Calculated properties

r²SCAN+rVV10 predicts that rhombohedral Ac2YCsSb2Te2(0001) surface (R-3m) (remark: may be polar) has a surface energy σ of 0.78 J/m².

r²SCAN predicts that the (110) surface of Ta5Cr2C5 (I4/mmm) has a surface energy σ of 1.78 J/m².

r²SCAN predicts that monoclinic Pd3NiSi4(10-2) surface (P2_1/m) (spin polarisation off) has a surface energy σ of 1.48 J/m².

r²SCAN predicts that tetragonal Ni4ZrSi2(111) surface (P4_2/mnm) (spin polarisation off) has a surface energy σ of 2.35 J/m².

r²SCAN gives the (001) surface of CsNaCa4SiAs2 (P2/m) a surface energy σ of 0.08 J/m².

r²SCAN+rVV10 predicts that orthorhombic Sr3BSbN2(001) surface (Pnma) (remark: perhaps lowered by a distortion) has a surface energy σ of 0.79 J/m².

r²SCAN predicts that orthorhombic Ta2KRbTe2O12(011) surface (Imm2) has a surface energy σ of 0.96 J/m².

r²SCAN predicts that tetragonal Ni4TiAs2(211) surface (P4_2/mnm) has a surface energy σ of 1.46 J/m².

r²SCAN+U+rVV10 gives the (12-1) surface plane of monoclinic copper(II) chromate (CuCrO4) (P2_1/m) a surface energy σ of 0.56 J/m².

PBEsol gives the (11-24) surface of NiPdGe (P63/mmc) (no spin) (remark: perhaps lowered by a distortion) a surface energy σ of 1.43 J/m².

r²SCAN+rVV10 predicts that orthorhombic Bi2InBa2F(212) surface (P2_12_12_1) (remark: may be polar) has a surface energy σ of 0.62 J/m².

r²SCAN+rVV10 gives the (011) surface of InGa3Se5 (P1) a surface energy σ of 0.41 J/m².

r²SCAN predicts that tetragonal VScN(001) surface (P4/nmm) has a surface energy σ of 1.61 J/m².

r²SCAN gives orthorhombic perovskite HgKF3(100) surface a surface energy σ of 0.33 J/m².

r²SCAN predicts that trigonal Al2SrC2(0001) surface (P-3m1) has a surface energy σ of 1.34 J/m².

r²SCAN predicts that tetragonal AlZnMgCuS4(101) surface (I-4) (remark: may be polar) has a surface energy σ of 0.89 J/m².

r²SCAN gives the (0001) surface of Y2CuAl3 (P63/mmc) a surface energy σ of 1.47 J/m².

r²SCAN+rVV10 gives monoclinic PtSbI(001) surface (P2_1/m) a surface energy σ of 0.18 J/m².

r²SCAN+rVV10 gives monoclinic SrBa3C6(210) surface (P2_1) a surface energy σ of 0.62 J/m².

r²SCAN+rVV10 gives hexagonal In2TeSe(10-15) surface (P-6m2) a surface energy σ of 0.45 J/m².

r²SCAN predicts that trigonal BeNdSiBN4(0001) surface (P31c) (remark: may be polar) has a surface energy σ of 1.13 J/m².

r²SCAN+rVV10 predicts that hexagonal KXe34Cl(21-31) surface (P-6m2) (remark: perhaps lowered by a distortion) has a surface energy σ of 0.09 J/m².

r²SCAN predicts that trigonal In3Au4Sb3(10-10) surface (P3m1) has a surface energy σ of 0.52 J/m².

r²SCAN predicts that tetragonal CdMgTe2(100) surface (P-4m2) has a surface energy σ of 0.33 J/m².

r²SCAN predicts that hexagonal WCaN2(0001) surface (P6_3/mmc) (remark: may be polar) has a surface energy σ of 3.84 J/m².

r²SCAN gives monoclinic Ti2Sc2O7(13-1) surface (C2/m) a surface energy σ of 1.16 J/m².

r²SCAN predicts that rhombohedral BeSr3O4(0001) surface (R-3c) has a surface energy σ of 0.86 J/m².

r²SCAN predicts that the (221) surface of A15 Mo3Ga (Pm-3n) has a surface energy σ of 3.04 J/m².

r²SCAN+rVV10 predicts that the (10-14) surface of RaB2O4 (R3c) (remark: may be polar) has a surface energy σ of 0.59 J/m².

r²SCAN predicts that the (11-24) surface of W2N3 (P63/mcm) has a surface energy σ of 2.48 J/m².

PBEsol predicts that the (110) surface of LaAs2 (P21/c) has a surface energy σ of 0.79 J/m².

r²SCAN gives the (011) surface of CaCdO2 (Pnma) (remark: perhaps lowered by a distortion) a surface energy σ of 1.07 J/m².